Simulation summary

Crystal, Symmetry, Method, Result
Ir2RhPt, "P4mm, #99", r2SCAN meta-GGA, "bulk resistivity × MFP, directional mean 4.916 10⁻¹⁶ Ω m²; bulk resistivity × MFP, basal plane 4.341 10⁻¹⁶ Ω m²; product of resistivity and electron mean free path along the c direction 6.688 10⁻¹⁶ Ω m²; Hill-averaged Poisson ratio 0.275; polycrystalline P-wave velocity 5.265 km s⁻¹; transverse wave speed cT in a polycrystalline solid 2.933 km s⁻¹"
RuAu, "P-6m2, #187", DFT (PBEsol), "bulk resistivity × MFP, directional mean 5.454 10⁻¹⁶ Ω m²; bulk resistivity × MFP, basal plane 6.207 10⁻¹⁶ Ω m²; product of resistivity and electron mean free path along the c direction 4.390 10⁻¹⁶ Ω m²; Hill-averaged Poisson ratio 0.381; polycrystalline P-wave velocity 4.501 km s⁻¹; transverse wave speed cT in a polycrystalline solid 1.976 km s⁻¹"
WGeC2, "P3m1, #156", DFT (PBEsol), "bulk resistivity × MFP, directional mean 18.97 10⁻¹⁶ Ω m²; bulk resistivity × MFP, basal plane 18.13 10⁻¹⁶ Ω m²; product of resistivity and electron mean free path along the c direction 20.92 10⁻¹⁶ Ω m²; Hill-averaged Poisson ratio 0.300; polycrystalline P-wave velocity 5.954 km s⁻¹; transverse wave speed cT in a polycrystalline solid 3.184 km s⁻¹"
TiNb2, "P-3m1, #164", DFT (PBEsol), "bulk resistivity × MFP, directional mean 7.121 10⁻¹⁶ Ω m²; bulk resistivity × MFP, basal plane 7.896 10⁻¹⁶ Ω m²; product of resistivity and electron mean free path along the c direction 5.953 10⁻¹⁶ Ω m²; Hill-averaged Poisson ratio 0.386; polycrystalline P-wave velocity 5.296 km s⁻¹; transverse wave speed cT in a polycrystalline solid 2.286 km s⁻¹"
CuTaW2, "P4mm, #99", r2SCAN meta-GGA, "bulk resistivity × MFP, directional mean 19.71 10⁻¹⁶ Ω m²; bulk resistivity × MFP, basal plane 20.05 10⁻¹⁶ Ω m²; product of resistivity and electron mean free path along the c direction 19.06 10⁻¹⁶ Ω m²; Hill-averaged Poisson ratio 0.313; polycrystalline P-wave velocity 4.878 km s⁻¹; transverse wave speed cT in a polycrystalline solid 2.543 km s⁻¹"
TiIrCoAl, P4mm, DFT (PBEsol), "bulk resistivity × MFP, directional mean 13.77 10⁻¹⁶ Ω m²; bulk resistivity × MFP, basal plane 14.38 10⁻¹⁶ Ω m²; product of resistivity and electron mean free path along the c direction 12.68 10⁻¹⁶ Ω m²"
HfNbGe2, P4/mmm, DFT (PBEsol), "bulk resistivity × MFP, directional mean 12.88 10⁻¹⁶ Ω m²; bulk resistivity × MFP, basal plane 14.07 10⁻¹⁶ Ω m²; product of resistivity and electron mean free path along the c direction 11.03 10⁻¹⁶ Ω m²; Hill-averaged Poisson ratio 0.326; polycrystalline P-wave velocity 4.740 km s⁻¹; transverse wave speed cT in a polycrystalline solid 2.407 km s⁻¹"
NbSiC2, "P3m1, #156", DFT (PBEsol), "bulk resistivity × MFP, directional mean 10.33 10⁻¹⁶ Ω m²; bulk resistivity × MFP, basal plane 12.40 10⁻¹⁶ Ω m²; product of resistivity and electron mean free path along the c direction 7.745 10⁻¹⁶ Ω m²; Hill-averaged Poisson ratio 0.310; polycrystalline P-wave velocity 7.987 km s⁻¹; transverse wave speed cT in a polycrystalline solid 4.192 km s⁻¹"
AgAl, P63/mmc, r2SCAN meta-GGA, "bulk resistivity × MFP, directional mean 10.46 10⁻¹⁶ Ω m²; bulk resistivity × MFP, basal plane 9.976 10⁻¹⁶ Ω m²; product of resistivity and electron mean free path along the c direction 11.60 10⁻¹⁶ Ω m²; Hill-averaged Poisson ratio 0.353; polycrystalline P-wave velocity 4.644 km s⁻¹; transverse wave speed cT in a polycrystalline solid 2.213 km s⁻¹"
TaRu2Al, "P4/mmm, #123", DFT (PBEsol), "bulk resistivity × MFP, directional mean 25.11 10⁻¹⁶ Ω m²; bulk resistivity × MFP, basal plane 20.12 10⁻¹⁶ Ω m²; product of resistivity and electron mean free path along the c direction 49.83 10⁻¹⁶ Ω m²; Hill-averaged Poisson ratio 0.278; polycrystalline P-wave velocity 5.942 km s⁻¹; transverse wave speed cT in a polycrystalline solid 3.295 km s⁻¹"
IrCuAl, "P3m1, #156", r2SCAN meta-GGA, "bulk resistivity × MFP, directional mean 10.72 10⁻¹⁶ Ω m²; bulk resistivity × MFP, basal plane 9.864 10⁻¹⁶ Ω m²; product of resistivity and electron mean free path along the c direction 12.98 10⁻¹⁶ Ω m²; Hill-averaged Poisson ratio 0.312; polycrystalline P-wave velocity 5.125 km s⁻¹; transverse wave speed cT in a polycrystalline solid 2.677 km s⁻¹"
TiRhCoAl, "P4mm, #99", DFT (PBEsol), "bulk resistivity × MFP, directional mean 14.77 10⁻¹⁶ Ω m²; bulk resistivity × MFP, basal plane 11.41 10⁻¹⁶ Ω m²; product of resistivity and electron mean free path along the c direction 35.79 10⁻¹⁶ Ω m²; Hill-averaged Poisson ratio 0.337; polycrystalline P-wave velocity 6.298 km s⁻¹; transverse wave speed cT in a polycrystalline solid 3.123 km s⁻¹"